According to r2SCAN, the (100) surface of Cs2CuBrCl6 (I4/mmm) (11.2 Å film) has a mean distance to the nearest neighbour of 2.547 Å, a distance between the film's outermost nuclei of 10.63 Å and a shortest distance between two atoms of 2.181 Å.
According to HSE06, the (010) surface of Ga2Al3P3Sb2 (Imm2) (10.1 Å film) has a mean distance to the nearest neighbour of 2.417 Å, a distance between the film's outermost nuclei of 8.421 Å and a shortest distance between two atoms of 2.361 Å.
At the r2SCAN level, Ir8Cu(100) (I4/mmm) (thickness t = 4.0 Å) shows a mean distance to the nearest neighbour of 2.521 Å, a distance between the film's outermost nuclei of 2.492 Å and a shortest distance between two atoms of 2.444 Å.
At the PBEsol level, a (001)-oriented film of ScTiSi (ca. 7 Å thick, in the ordered crystal's own setting, outermost Sc sites occupied by Zr) shows a mean distance to the nearest neighbour of 2.710 Å, a height between the outermost atoms of 4.633 Å and a distance from a replaced site to the nearest atom of the rest of the film of 2.746 Å.
At the PBEsol level, the (100) surface of Sr2Ca2Mg (I4/mmm) (4.2 Å film) shows a mean distance to the nearest neighbour of 3.659 Å, a distance between the film's outermost nuclei of 2.558 Å and a shortest distance between two atoms of 3.621 Å.
According to r2SCAN, NbAuAl(11-20) (P-6m2) (thickness t = 8.7 Å) has a mean distance to the nearest neighbour of 2.638 Å, a distance between the film's outermost nuclei of 6.788 Å and a shortest distance between two atoms of 2.445 Å.
According to HSE06, Cs2VF4(100) (I4/mmm) (thickness t = 6.3 Å) (remark: not the ground state) has a mean distance to the nearest neighbour of 2.355 Å, a distance between the film's outermost nuclei of 4.265 Å and a shortest distance between two atoms of 2.058 Å.
At the PBEsol level, the (11-20) surface of Ba2Pd6GaAl (R-3) (6.6 Å film) shows a mean distance to the nearest neighbour of 2.550 Å, a distance between the film's outermost nuclei of 6.074 Å and a shortest distance between two atoms of 2.410 Å.
According to PBEsol, Fe2Rh3Cu(10-10) (P-3m1) (thickness t = 10.8 Å) has a mean distance to the nearest neighbour of 2.494 Å and a shortest distance between two atoms of 2.440 Å.
At the HSE06 level, SrNiO3(10-10) (P63mc) (thickness t = 18.5 Å) shows a mean distance to the nearest neighbour of 1.991 Å, a distance between the film's outermost nuclei of 16.89 Å and a shortest distance between two atoms of 1.839 Å.
According to r2SCAN, Ca2PtP(010) (Amm2) (thickness t = 8.6 Å) has a mean distance to the nearest neighbour of 2.660 Å, a distance between the film's outermost nuclei of 6.382 Å and a shortest distance between two atoms of 2.240 Å.
According to r2SCAN, BaSnBi2(010) (Cmcm) (thickness t = 12.3 Å) has a mean distance to the nearest neighbour of 3.250 Å, a distance between the film's outermost nuclei of 10.39 Å and a shortest distance between two atoms of 2.999 Å.
At the PBEsol level, MnCo5Zn2(100) (I4/mmm) (thickness t = 8.0 Å) shows a mean distance to the nearest neighbour of 2.366 Å, a distance between the film's outermost nuclei of 6.409 Å and a shortest distance between two atoms of 2.283 Å.
At the r2SCAN level, ScPd4Au(100) (Cmmm) (thickness t = 4.0 Å) shows a mean distance to the nearest neighbour of 2.697 Å, a distance between the film's outermost nuclei of 2.304 Å and a shortest distance between two atoms of 2.621 Å.
At the r2SCAN level, LaY2In3(110) (P4/mmm) (thickness t = 5.3 Å) shows a mean distance to the nearest neighbour of 3.248 Å, a distance between the film's outermost nuclei of 3.213 Å and a shortest distance between two atoms of 3.203 Å.
According to r2SCAN, the (110) surface of Ti3Ir2Pd (P4/mmm) (8.1 Å film) has a mean distance to the nearest neighbour of 2.588 Å, a distance between the film's outermost nuclei of 6.913 Å and a shortest distance between two atoms of 2.525 Å.
At the PBEsol level, TiPdP(001) (Pnma) (thickness t = 10.9 Å) shows a mean distance to the nearest neighbour of 2.434 Å, a distance between the film's outermost nuclei of 9.436 Å and a shortest distance between two atoms of 2.351 Å.
At the PBEsol level, a (010)-oriented film of Hf3Pd2NiGaAl2 (film thickness ca. 12 Å, Miller–Bravais indices {10-10} in the hexagonal parent, Au substitution at the outermost Pd positions) shows a mean distance to the nearest neighbour of 2.589 Å, a height between the outermost atoms of 10.55 Å and a distance from a replaced site to the nearest atom of the rest of the film of 2.662 Å.
At the r2SCAN level, Ba2Au6ZnGa(10-10) (R-3m) (thickness t = 7.9 Å) shows a mean distance to the nearest neighbour of 2.709 Å, a distance between the film's outermost nuclei of 6.947 Å and a shortest distance between two atoms of 2.527 Å.
At the HSE06 level, the (001) surface of YSeO3F (P21/c) (10.6 Å film) shows a mean distance to the nearest neighbour of 1.837 Å, a distance between the film's outermost nuclei of 11.25 Å and a shortest distance between two atoms of 1.665 Å.
According to r2SCAN, CaCu2Al2(100) (P4/nmm) (thickness t = 4.1 Å) has a mean distance to the nearest neighbour of 2.521 Å, a distance between the film's outermost nuclei of 2.669 Å and a shortest distance between two atoms of 2.416 Å.
According to r2SCAN, IrNi5Zn6(010) (Cmmm) (thickness t = 6.1 Å) has a mean distance to the nearest neighbour of 2.443 Å, a distance between the film's outermost nuclei of 4.268 Å and a shortest distance between two atoms of 2.386 Å.
At the r2SCAN level, Ti3In(111) (Pm-3m) (thickness t = 4.7 Å) shows a mean distance to the nearest neighbour of 2.724 Å, a distance between the film's outermost nuclei of 3.071 Å and a shortest distance between two atoms of 2.647 Å.
At the r2SCAN+D3(BJ) level, a sheet of gray As (R-3m) (4 layers) shows a mean distance to the nearest neighbour of 2.499 Å and a mean spacing of the layers of 3.691 Å.
At the r2SCAN level, the (001) surface of Sc6Ru5Sn (Immm) (20.3 Å film) shows a mean distance to the nearest neighbour of 2.739 Å, a distance between the film's outermost nuclei of 18.44 Å and a shortest distance between two atoms of 2.649 Å.
At the HSE06 level, the (001) surface of GeO2 (C2/m) (10.5 Å film) shows a mean distance to the nearest neighbour of 1.852 Å, a distance between the film's outermost nuclei of 10.84 Å and a shortest distance between two atoms of 1.798 Å.
According to PBEsol, the (110) surface of VWFe2 (P4/mmm) (7.8 Å film) has a mean distance to the nearest neighbour of 2.392 Å, a distance between the film's outermost nuclei of 6.143 Å and a shortest distance between two atoms of 2.281 Å.
At the r2SCAN level, CaScNi2Al4(010) (Amm2) (thickness t = 10.0 Å) shows a mean distance to the nearest neighbour of 2.501 Å, a distance between the film's outermost nuclei of 8.578 Å and a shortest distance between two atoms of 2.402 Å.
According to r2SCAN, the (110) surface of Ta5Mo4 (I4/mmm) (6.8 Å film) has a mean distance to the nearest neighbour of 2.736 Å, a distance between the film's outermost nuclei of 4.436 Å and a shortest distance between two atoms of 2.733 Å.
According to r2SCAN+D3(BJ), an isolated sheet of TaW2S4Se2 (Cm) (1L) has a mean distance to the nearest neighbour of 2.437 Å, a height between the outermost atoms of 3.269 Å, a lattice constant a of 3.279 Å and a lattice constant b of 17.04 Å.
According to PBEsol, a (111)-oriented film of CeO2 (t ≈ 9 Å, outermost O atoms replaced with Se) has a mean distance to the nearest neighbour of 2.436 Å, a height between the outermost atoms of 9.749 Å and a distance from a replaced site to the nearest atom of the rest of the film of 2.824 Å.
At the HSE06+D3 level, a sheet of Mo2S2SeTe (Cm) (1 layer) shows a mean distance to the nearest neighbour of 2.452 Å, a height between the outermost atoms of 3.521 Å, a lattice constant a of 3.256 Å and a lattice constant b of 5.606 Å.